Computed values

We ran r2SCAN+rVV10 on the reaction O-H* + HfCp(NMe2)3 → O-Hf(C5H5)(NMe2)2* + HNMe2 (HfCp(NMe2)3 = (cyclopentadienyl)tris(dimethylamido)hafnium) on Cu2O(100) with 5.6×10¹⁴ cm⁻² bridging OH (copper native oxide model) (in-plane cell area 1.43 nm²) and found that its q_Bader of the reacting O atom at the transition state is -1.23 e, its q_Bader of the reacting H atom at the transition state is 0.56 e, its q_Bader of the reacting Hf atom at the transition state is 2.39 e and its q_Bader of the reacting N atom at the transition state is -1.24 e.
We ran harmonic transition-state theory on rev-vdW-DF2 on Si3H8* → SiH3SiH2* + SiH3* on Si-terminated RhSi(011) (MnP type, lattice parameters b < a < c) (remark: this method missed its lab check on barriers; an adsorbate has partly split; it probably has a faster way to split; only an estimate, as no saddle converged) and found that its lg(k_rev/s⁻¹) at 300 °C, site-normalised, unit coverages is -7.2.
We ran B2GP-PLYP-D3(BJ)//ωB97X-D3(BJ) on the electron-impact fragmentation of Ni(PF3)2 gas into the positive ion Ni(PF3)⁺ and the negative ion PF3⁻ (remark: not checked against measurements; the double hybrid and the other functionals disagree) and found that its thermodynamic threshold (T = 0 K) is 10.53 eV.
We ran rev-vdW-DF2 on an adatom of Se on the Se face on free-standing monolayer MoSSe (Janus 2H) (remark: not checked against measurements) and found that its charge-neutral formation energy relative to the elemental solid of Se is 1.34 eV.
We ran HSE06 on r2SCAN geometries on a Ga atom (bonded to 5 O; 3.00 Å from the defect) at an O vacancy holding two H (charge 0; as two H on metals; the missing O was bonded to 3 In and 1 Zn; nearest metals Zn at 1.9 Å, In at 2.2 Å, In at 2.2 Å, In at 2.3 Å and Ga at 3.1 Å) in amorphous InGaZnO4 cooled from the melt at 3 K/ps (remark: such values missed their lab check; a learned potential made the glass) and found that its gallium-71 quadrupolar coupling C_Q is -18.1 MHz.
We ran PBE0-D3(BJ)//ωB97X-D3(BJ) on the gas-phase dissociative ionization e⁻ + SiF2(OMe) → SiF(OMe) + F⁺ + 2 e⁻ (remark: not checked against measurements) and found that its thermodynamic threshold (T = 0 K) is 21.92 eV.
When tetrakis(dimethylamido)hafnium adsorbed on a full inhibitor layer of ethanethiol (bound by EtSH → C2H5S* + ½ H2; 6.1 per nm²) on clean Cu(111) surface (in-plane cell area 1.48 nm²) is calculated with rev-vdW-DF2//r2SCAN+rVV10 (remark: not checked against measurements), the adsorption energy of the intact molecule, negative when bound is -0.44 eV.
We ran DD-r2SCAN on the V_Si defect in tetragonal HfSiO4 (I4_1/amd, tetragonal) (lowest formation energy configuration for each q) (remark: the same atoms are lower as another defect; not checked against measurements) and found that its defect relaxation volume for q = 0 is 4.0 Å³.
We ran PBE0-D3(BJ) on r2SCAN+rVV10 geometries on one CO2 molecule in hydrogenated amorphous silicon carbonitride (SiCN:H) with 39% H (modelled as Si36N22C28H54) (at one cell's lowest site, centred 2.51 Å from the nearest atom of the undisturbed glass, closest contact O to H 2.20 Å) (remark: not checked against measurements; the glass is a bond-switching model; for the intact gas, which may also react with the glass) and found that its E(host + dissolved gas) − E(host) − E(free gas) is -0.53 eV.
When the Ti_C defect in cubic C (Fd-3m, cubic) (charge -1, spin 1/2, about D2d symmetry, nucleus: Ti with 12 C at 1.85 to 2.58 Å, part of the defect and with the most spin) is calculated with PBEsol on HSE06 geometries (remark: transition-metal guests' couplings missed their lab check; much of the isotropic part may be the PAW potential's error; the orbital term is left out, and may be large), the A_iso(⁴⁷Ti) is 13.4 MHz.
When the reaction Si-O + HBr → Si-Br + H-O of one molecule with one Si-O bond in organosilicate glass (SiCOH) with two methyl groups to three Si (modelled as Si27C18O45H54) (at one 1.64 Å bond picked for a low product, with the attacked Si bonded to 3 O and 1 C, and the leaving O to 2 Si at an angle of 134° to the bond, at the transition state) is calculated with r2SCAN+rVV10 (remark: the glass is a bond-switching model), the separation between the Si under attack and the departing O is 1.93 Å, the distance between the attacked Si and the Br of the molecule is 2.68 Å, the Br(molecule)–H(transferred) distance is 2.04 Å and the distance d(O–H) between the leaving and transferred atoms is 1.00 Å.
When gaseous OsS (name: osmium monosulfide) is calculated with PBE0-D3(BJ)//ωB97X-D3(BJ) (remark: not checked against measurements; includes a large, rough spin-orbit shift), the E(neutral) − E(anion) with both at the neutral equilibrium geometry is 2.22 eV, the electron affinity (adiabatic) is 2.23 eV and the VDE (anion) is 2.24 eV.
When H2* + O* → OH* + H* over Mo(110) at an O precoverage of 10.7 per nm² (slab cell with a surface area of 1.12 nm²) is calculated with harmonic transition-state theory on RPBE//rev-vdW-DF2 (remark: the layer rearranges into a lower form than its reference; the layer has a lower arrangement that the search missed; the layer rearranges into a higher form than its reference, and a lower one may exist), the lg(k_rev/s⁻¹) at 300 °C, site-normalised, unit coverages is 0.1.
We ran LC-ωPBE-D3(BJ)/SMD//B3LYP-D4 on the aqueous cleavage of the B-O bond of B(OH)2-OSi(OH)3 (a cluster model of borosilicate glass) by HF with H3PO4 (3 further explicit waters, etchant at 1 mol/L, its parts already together, associative path) (remark: this method missed its lab check) and found that its overall free-energy barrier ΔG‡ (25 °C, largest climb from the reactants or any earlier minimum) is 54.9 kJ/mol and its decadic logarithm of the Eyring–Polanyi rate per bond in s⁻¹ at 25 °C with the pre-formed etchant complex at 1 mol dm⁻³ is 3.2.
We ran binary-encounter-Bethe (BEB) theory on Hartree-Fock orbitals with an ωB97M-V threshold on gaseous LuI2 (name: lutetium diiodide) (remark: not checked against measurements; Hartree-Fock's electronic state may differ from DFT's) and found that its electron-impact total ionization cross section (TICS) at 50 eV is 14.8 Å², its electron-impact total ionization cross section (TICS) at 70 eV is 14.6 Å², its electron-impact total ionization cross section (TICS) at 100 eV is 13.4 Å², its electron-impact total ionization cross section (TICS) at 200 eV is 10.1 Å², its electron-impact total ionization cross section (TICS) at 500 eV is 5.89 Å² and its electron-impact total ionization cross section (TICS) at 1000 eV is 3.68 Å².
We ran r2SCAN+rVV10//rev-vdW-DF2 on the bimolecular surface step from Al(CH3CH(CH2)CH3)2* + TaBr5* to Al(CH3CH(CH2)CH3)2Br* + TaBr4* on Al3Ta(110) terminated by Al atoms (remark: the same calculation in rev-vdW-DF2 missed its lab check; a lower minimum lies just before the saddle) and found that its transition-state energy relative to the separately adsorbed reactants is 0.05 eV.
When a self-supporting film (orientation (10-10), thickness 1.17 nm) of hexagonal Ru (P6_3/mmc, hexagonal) (10 atomic planes, both surfaces ending in Ru 0.78 Å above the adjacent plane as cut) is calculated with r2SCAN meta-GGA (remark: not checked against measurements; magnetic here, unlike the bulk, perhaps spuriously), the energy per atom relative to the bulk crystal at 0 K is 0.456 eV/atom and the surface excess energy based on nominal area at 0 K is 3.16 J/m^2.
We ran r2SCAN meta-GGA on the 12 O atoms (those within 4 Å of the defect) at an O vacancy (charge 0; the missing O was bonded to 2 In and 2 Zn; nearest metals In at 1.8 Å, In at 2.2 Å, Zn at 2.4 Å, Zn at 3.0 Å and Zn at 3.4 Å) in amorphous In-Ga-Zn-O (In:Ga:Zn = 1:1:4) (remark: not checked against measurements; a learned potential made the glass; it may ionize in a larger cell) and found that its site-averaged initial-state O 1s CLBE shift relative to the same sites without the defect is 0.08 eV.
When the reaction C2H4(g) → C2H4* (addition to dangling bonds; one C atom bonds to each site) at two neighbouring top atoms (bare C and bare C) on otherwise H-covered 4H-SiC(000-1) (0.98 nm² cell) is calculated with HSE06-D3(BJ)//r2SCAN+rVV10 (remark: r2SCAN+rVV10 missed its lab check on barriers; a spin crossing wasn't calculated; a structure isn't fully relaxed; its electronic state is in doubt), the activation energy with respect to the adsorbed reactant is 0.02 eV and the overall energy barrier (largest rise from any state to a later one) is 0.02 eV.
We ran DD-PBE0 on HSE06 geometries on the Ti_Si defect in beta-Si3N4 (charge -1, spin 1/2, about Cs symmetry, nucleus: Si with 4 N at 1.73 to 1.74 Å, 4.58 Å from the atom with the most spin) and found that its local spin population from Voronoi analysis is 0.002 electrons.
When the W_i defect in 2H-MoS2 is calculated with DD-RSH-CAM, the d_min(W–S), q = +3 is 2.45 Å, the d_min(W–S), q = +2 is 2.43 Å, the d_min(W–S), q = +1 is 2.42 Å, the d_min(W–S), q = 0 is 2.25 Å, the d_min(W–S), q = -1 is 2.21 Å and the d_min(W–S), q = -2 is 2.21 Å.
We ran transition-state theory on ωB97M-V//r2SCAN+rVV10 on the reaction [C2H3O2]* + Ru(cymene)(chd) → [C2H3O2]Ru(cymene)* + chd (Ru(cymene)(chd) = (1,3-cyclohexadiene)(p-cymene)ruthenium) at a full inhibitor layer of acetic acid (bound by AcOH + OH* → C2H3O2* + H2O; 3.4 per nm²), less one molecule per cell, on a-SiO2 slab with 4.1 surface OH per nm² (1.45 nm² slab cell, gas phase at 10 Pa) (remark: not checked against measurements; from a constrained structure, not a true saddle; one patch of a glass that a learned potential made; the slab has a lower form; the true top may be higher; with estimated vibrations) and found that its log10(k/s⁻¹) from the adsorbed state at 250 °C is -20.8.
We ran transition-state theory on r2SCAN+rVV10 on the reaction Hf(OiPr)4 → C12H27HfO4* + H* (by C-H scission; Hf(OiPr)4 = tetraisopropoxohafnium) at a full inhibitor layer of acetylacetone (enol) (bound by Hacac → C5H7O2* + ½ H2; 2.7 per nm²) on clean W(110) surface (1.48 nm² slab cell, gas phase at 10 Pa) (remark: not checked against measurements; assumes that the H is carried off; with estimated vibrations) and found that its log10 of the net rate per site in s⁻¹ at 150 °C, ignoring competing reactions is -20.0, its log10 of the net rate per site in s⁻¹ at 250 °C, ignoring competing reactions is -17.4 and its log10 of the net rate per site in s⁻¹ at 350 °C, ignoring competing reactions is -15.6.
When rutile TiO2 with 2 Ti replaced by Sc and 1 oxygen vacancy in a supercell of 8 formula units (lowest-energy configuration found, (110) film under +2% biaxial strain, space group Imm2) is calculated with r2SCAN+rVV10 (remark: not checked against measurements; for one orientation of the dopants), the effective number of neighbours coordinating scandium is 6, the maximum displacement d_max of Sc from its ideal site is 0.09 Å and the maximum displacement d_max of O from its ideal site is 0.18 Å.